## BaMg₆Sn₂ (P4/mmm)
r2SCAN results
states at Fermi level with spin-orbit coupling: 0.26 per eV per atom